Computed values

| crystal | space group | system | method | remark | result |
|---|---|---|---|---|---|
| wurtzite GaN alloyed with Ca and Ta at 8.33% and 4.17% of the cation sites, respectively | - | fully relaxed, single Ga42Ca4Ta2N48 SQS, single domain | PBEsol | the same calculation in r2SCAN+rVV10 missed its lab check | piezoelectric coefficient d33 4.8 pm/V; piezoelectric coefficient d31 -2.2 pm/V; piezoelectric coefficient d15 -3.7 pm/V; clamped-film piezoelectric coefficient d33,f along c 3.27 pm/V |
| sublimation 1/2 Al2(C4H11N2)2(Me)4(s) → AlC6H17N2(g) (C4H11N2 has SMILES CC(C)(C)N[NH-]) | - | molecular crystal, space group Pca21, 4 formula units per primitive cell, hypothetical packing copied from the Ga analogue, an ordered model of a disordered crystal | rev-vdW-DF2 | this method missed its lab check on differences between like compounds; this functional's sublimation energies depend on the pseudopotentials | sublimation energy at 0 K without ZPE 156.7 kJ mol⁻¹; sublimation enthalpy at 298 K, estimated as the static lattice energy magnitude minus 2RT 151.7 kJ mol⁻¹ |
| gas-phase reaction SiMe2(OH)2 → SiMe2(OH) + OH | - | - | ωB97M(2)//PBE0-D3(BJ) | not checked against measurements | BDE at 298 K 564.4 kJ mol⁻¹ |
| cubic YAl2 | Fd-3m, no. 227 | chemical (antisite) disorder, S_LRO = 0.01, versus 1 for the ordered crystal and 0 for random site occupancy | PBEsol | the lattice partly rebuilt itself on relaxing; a cell changed shape, which a film might not allow | shortest Y–Y distance 2.99 Å; minimum interatomic distance r_min for Y-Al pairs 2.82 Å; shortest Al–Al distance 2.47 Å |
| monoclinic hafnium zirconate | Pc, no. 7 | S_{O} center, polar orthorhombic phase, Hf and Zr in alternate (001) planes, charge +2, on the O site with 2 Hf at 2.04 to 2.13 Å and 1 Zr at 2.17 Å, atom: S with 1 O at 1.70 Å, 2 Hf at 2.40 to 2.45 Å and 2 Zr at 2.55 to 3.07 Å, part of the defect | HSE06 ΔSCF on r²SCAN geometries | such values missed their lab check, which had only other elements | S 2p binding energy minus that of sulfur substituting for oxygen in charge state 0 3.26 eV |
| ZnO(0001) (wurtzite, hydroxylated, bridging OH 5.6/nm²) | - | reaction aniline → NHPh* + H* (by N-H scission), 1.08 nm² surface unit cell | r²SCAN+rVV10 | not checked against measurements; the polar slab has an unscreened field | reaction energy before product desorption, relative to the separated reactants -1.34 eV |
| amorphous SiO2 with 4.1 OH per 100 Å² of surface | - | bis(ethylcyclopentadienyl)ruthenium adsorbed on a full inhibitor layer of tris(dimethylamino)(methyl)silane (bound by SiMe(NMe2)3 + H* → SiC5H15N2* + C2H7N; 1.4 per nm²), 1.45 nm² surface unit cell, gas-phase pressure of 10 Pa | transition-state theory on HSE06-D3(BJ)//r²SCAN+rVV10 | not checked against measurements; one patch of a glass that a learned potential made; the slab has a lower form; with estimated vibrations | log10 of the equilibrium fractional coverage by the intact molecule at 250 °C, ignoring reactions -6.0 |
| intermediate in the aqueous oxidation of the Ge-Ge bond of Ge(GeH3)(SiH3)(OH)-GeH3 (a cluster model of SiGe) by H2O2 | - | 3 further explicit waters, etchant at 1 mol/L, multistep oxidation; at this point: adduct | B3LYP-D4/C-PCM | - | length of the Ge–Ge bond to the leaving group 2.444 Å |
| wurtzite GaN with Lu on 8.33% of the cation sites | - | (0001) film at +3% biaxial strain, one quasi-random Ga44Lu4N48 cell | PBEsol | not checked against measurements | static relative permittivity εr normal to c at constant strain 11.47; clamped static relative permittivity along the c axis 12.68 |
| Sn-O bond-breaking step in wet etching of a tin-oxo resist by aqueous H2SO4 (cluster model Sn(CH3)(OH)2-OSn(OH)2CH3) | - | with 3 extra waters treated explicitly, 1 mol L⁻¹ preassembled etchant, metal first coordinates the incoming group | PBE0-D3(BJ)/SMD//B3LYP-D4 | this method missed its lab check; the metal has fewer neighbors than in many solids, so may react far more easily than its film; the metal may hold too few waters; ωB97M-V's barriers on metals are below measured ones; forms with a further bridge, which can be much lower, were left out | Gibbs free energy barrier at 25 °C (largest rise from the reactants or any preceding minimum) 25.1 kJ mol⁻¹; log10 of the Eyring rate constant per bond (s⁻¹) at 25 °C and 1 M preassociated etchant 8.4 |
| stack of HfO2/SiO2 on Si(001) (model 2) | - | interface 4, the lower (001) face of Si against SiO2 | HISS | one small model of the interface; the same calculation in HSE06 missed its lab check | height of the Si valence band maximum above that of amorphous SiO2 4.21 eV; conduction band offset, EC(a-SiO2) − EC(Si) 2.92 eV |
| amorphous oxide with a metal composition of In:Ga:Zn = 1:1:2 | - | O atom (bonded to 1 In, 1 Ga and 1 Zn; 3.45 Å from the defect) at interstitial H (charge +1; as a hydroxyl; nearest metals Ga at 2.4 Å, Zn at 2.5 Å, Zn at 2.6 Å, Zn at 2.8 Å and Ga at 2.9 Å) | LAK on r²SCAN geometries | such values missed their lab check; a learned potential made the glass | oxygen-17 quadrupolar coupling C_Q 4.12 MHz |
| isolated neutral Li–Sr atom pair | - | lowest state found, referenced to the free atoms | scalar-relativistic MP2 | not checked against measurements; less sure, as one determinant describes the pair poorly | V(r = 1.3 Å) 13.52 eV; V(r = 1.4 Å) 10.04 eV; V(r = 1.5 Å) 7.662 eV; V(r = 1.6 Å) 6.020 eV |
| Pb2P3O10 | Cm | r2SCAN structure, axes c < a < b | r²SCAN + Boltzmann transport with a constant mean free path | this method missed its lab check; so anisotropic that a polycrystal's value can lie far from the mean | apparent charge-carrier density from the modulus of the mean Hall constant at 295 K 1.22 ×10²² cm⁻³; μH(295 K) per nm of mean free path 1.18 cm²/(V s) |
| substitution of C3H4N2 for H2O in aqueous [Pd(H2O)4]²⁺ to form [Pd(C3H4N2)(H2O)3]²⁺ | - | ligand, in any protonation state: pyrazole | ωB97M-V/SMD//B3LYP-D4 with 12 explicit outer waters | this method missed its lab check; the method's mean absolute error on like measurements is 1.8 log units; a structure keeps a stray imaginary mode | log stability constant (log₁₀ K) at 25 °C 8.9; ΔG° of reaction at 25 °C -50.9 kJ mol⁻¹ |
| TaC | Fm-3m | Cl trapped at a vacancy of Ta, Cl next to 5 Ta and 9 C, host C displaced off the lattice sites | RPBE on rescaled r²SCAN geometries | not checked against measurements; the small cell strains the interstitial, raising its energy | binding energy of interstitial chlorine to the vacancy excluding ZPE (positive for attraction) 4.54 eV; zero-point-corrected vacancy binding energy E_bind of interstitial Cl (ZPE from r2SCAN, positive when binding is favorable) 4.54 eV |
| amorphous Ta2O5 with 4.7 OH per nm² | - | inhibitor layer of trimethoxy(propyl)silane (bound by Si(nPr)(OMe)3 + H* → SiC5H13O2* + CH4O), 1.27 nm² cell | rev-vdW-DF2//r²SCAN+rVV10 | r2SCAN+rVV10 missed its lab check on layers' densities and losses; one patch of a glass that a learned potential made; the slab has a lower form | saturation uptake per unit area, until sites run out or further molecules gain over 0.5 eV less than the first 1.6 molecules per nm² |
| polar orthorhombic (Pca21) Hf0.5Zr0.5O2 with Y on 6.25% of the cation sites and compensating vacancies on 1.56% of the O sites | - | stress-free, one quasi-random Hf15Zr15Y2O63 cell, uniform polarization reversal through the tetragonal structure | r2SCAN | not checked against measurements | ferroelectric switching barrier 47.6 meV per formula unit; ΔE between final and initial polarization states, E_final − E_initial, with dopants kept on their original sites 16.3 meV per formula unit; half the switched polarization along c 47.1 μC/cm² |
| initially bare TiN(100), then modified (N replaced by 3 F: 2.8 per nm²) | - | recoil ejection of F from the surface, F recoil perpendicular to and away from the surface, outermost site, 2 F–Ti surface bonds, cell area 0.71 nm², 0 K | PBEsol on r²SCAN geometries | not checked against measurements | single-point removal energy of neutral F with no geometry optimization 7.06 eV |
| O vacancy in the vicinity of the a-SiO2/a-ZrO2 interface | - | 0.8 Å into the amorphous SiO2 from interface 1, total charge +1, reaction: H in the O vacancy → the vacancy + H on a nearby anion | r2SCAN | one path at one site in one model; only H's modes are counted; not checked against measurements | zero-point energy correction to the forward activation energy, with hydrogen -0.103 eV; forward-barrier shift from zero-point motion with deuterium -0.073 eV; ZPE correction to the reverse activation energy (H) -0.156 eV; ZPVE correction to the reverse reaction barrier with D -0.110 eV; ΔZPE of reaction for H 0.053 eV; ΔZPE of reaction for D 0.037 eV |
| bare Co(0001) surface | - | surface Co atom (bonded to 9 Co, and to Mo of the adsorbate; 0.1 Å below the adsorbate-free surface's top heavy atom) beside intact adsorbed MoO2Cl2, θ = 1.19 nm⁻² | r²SCAN on r²SCAN+rVV10 geometries | partly dissociated, with a bond stretched by over 18%; at best metastable, as a reacted form is lower | net Bader charge of the cobalt atom in the ground state -0.12 e; final-state Bader charge of Co, including the core-hole charge -0.19 e; local spin moment ms(Co) in the ground state 1.60 Bohr magnetons; local spin moment of Co in the presence of the core hole 0.30 Bohr magnetons |
| pristine W(110) | - | reaction Hf(NMe2)4 → Hf(NMe2)3* + NMe2* (Hf(NMe2)4 = tetrakis(dimethylamido)hafnium) at a full inhibitor layer of pyridine (bound by pyridine → C5H4N* + ½ H2; 4.7 per nm²), less one molecule per cell,, 1.48 nm² surface unit cell | optB88-vdW//r²SCAN+rVV10 | not checked against measurements; the inhibitors move aside, over an unknown barrier | transition-state energy relative to the separated reactants 1.97 eV; activation barrier from the adsorbed state 3.01 eV; ΔE‡ shift of the TS level by the inhibitor (inhibited − uninhibited, best site on each) 4.93 eV; reaction energy before product desorption, relative to the separated reactants 0.63 eV |
| (32-51) twin grain boundary in WC-structured TaN | - | - | r2SCAN | not checked against measurements | grain boundary formation energy 2.971 J m-2; interface excess volume per area 0.41 Å |
| AlHI2* dissociation to AlI2* + H* on the IrAl(110) surface exposing both Al and Ir | - | - | rev-vdW-DF2 | this method missed its lab check; a bond is so stretched that an adsorbate may be little more than its pieces | forward barrier Ea,fwd, referenced to the adsorbed reactant 0.18 eV |